Computed values

PBEsol run on orthorhombic Ga3InP2Sb2 (space group Amm2) finished: ΔEf = -0.15 eV atom⁻¹
r2SCAN+SOC run on tetragonal TlCu2Mg3 (space group P4/mmm) finished: ΔEf = -0.05 eV atom⁻¹
r2SCAN run on monoclinic Sn2Cd2S3Se (space group Cm) finished: ΔEf = -0.55 eV atom⁻¹
vdW-DF3-opt1 run on cubic RhLaTe (space group F-43m) finished: ΔEf = -1.12 eV atom⁻¹
PBEsol run on BaMgHfSe4 (space group P4/nbm) finished: ΔEf = -1.42 eV atom⁻¹
PET-OMat-S (machine-learned potential) run on NbRu4Mo (space group P-6m2) finished: ΔEf = 0.00 eV atom⁻¹
SCAN+rVV10 run on SbInF6 (space group R-3) finished: ΔEf = -2.56 eV atom⁻¹
PBEsol+D3(BJ) run on orthorhombic Li2Na3I5 (space group Imm2) finished: ΔEf = -1.58 eV atom⁻¹
r2SCAN run on hexagonal AgRbS (space group P6_3/mmc) finished: ΔEf = -0.79 eV atom⁻¹
PBEsol run on trigonal Al4In2P3Sb3 (space group P3m1) finished: ΔEf = -0.20 eV atom⁻¹
r2SCAN run on monoclinic Ga3PAsSb (space group Cm) finished: ΔEf = -0.37 eV atom⁻¹
LDA run on orthorhombic CuIrBa2 (space group Amm2) finished: ΔEf = -0.01 eV atom⁻¹
HSE06 run on Cd3Mg2STe4 (space group Imm2) (remark: doubtful: it includes the strain energy of another functional's geometry) finished: ΔEf = -0.79 eV atom⁻¹
MS-PBEl run on orthorhombic Ni2Nb (space group Immm) finished: ΔEf = -0.23 eV atom⁻¹
LDA run on trigonal WPtBaO6 (space group P312) finished: ΔEf = -2.15 eV atom⁻¹
HSE06 run on TlCuHfSe3 (space group Cmcm) (remark: doubtful: it includes the strain energy of another functional's geometry) finished: ΔEf = -0.99 eV atom⁻¹
PET-OMat-S (machine-learned potential) run on tetragonal Au2ScBa (space group P4/mmm) finished: ΔEf = -0.68 eV atom⁻¹
PBEsol run on Be2GeSiP4 (space group I-4) finished: ΔEf = -0.33 eV atom⁻¹
LAK run on rhombohedral Nb2GaC (niobium gallium carbide) (space group R3m) (remark: doubtful: it includes the strain energy of another functional's geometry) finished: ΔEf = -0.60 eV atom⁻¹
r2SCAN run on rhombohedral PtRaBr6 (space group R-3m) finished: ΔEf = -1.28 eV atom⁻¹
HSE06 run on Pb2SiGeC2 (space group P3m1) finished: ΔEf = 0.86 eV atom⁻¹
r2SCAN run on tetragonal CuTaTi (space group P4/nmm) finished: ΔEf = -0.07 eV atom⁻¹
LDA run on SnSiC2 (space group Cm) (remark: doubtful: it includes the strain energy of another functional's geometry) finished: ΔEf = 0.61 eV atom⁻¹
RPA@r2SCAN run on tetragonal SnTiO4 (space group I-4m2) finished: ΔEf = -2.48 eV atom⁻¹
AM05 run on CaZn5Te6 (space group P-31m) finished: ΔEf = -0.31 eV atom⁻¹
PBEsol run on orthorhombic Zn2Cd2SSe3 (space group Amm2) finished: ΔEf = -0.63 eV atom⁻¹
AM05 run on tetragonal AgZnCaSi2 (space group I-4m2) (remark: doubtful: it includes the strain energy of another functional's geometry) finished: ΔEf = -0.35 eV atom⁻¹
PBEsol run on CSi2Ge2 (space group Cm) finished: ΔEf = 0.27 eV atom⁻¹
LAK run on SnCGeSi5 (space group Pmm2) (remark: doubtful: it includes the strain energy of another functional's geometry) finished: ΔEf = 0.35 eV atom⁻¹
PBEsol run on rhombohedral CdMgSTe (space group R3m) finished: ΔEf = -0.78 eV atom⁻¹
HSE06 run on monoclinic Al3InN3As (space group Pm) (remark: doubtful: it includes the strain energy of another functional's geometry) finished: ΔEf = -0.74 eV atom⁻¹
r2SCAN+D3(BJ)-ATM+SOC run on rhombohedral Bi2Ag3K3 (space group R-3m) finished: ΔEf = -0.32 eV atom⁻¹